Computed values

* As4In5N (space group Imm2): PBEsol min. optical phonon freq. at Γ (imag. as negative) 40.96 1/cm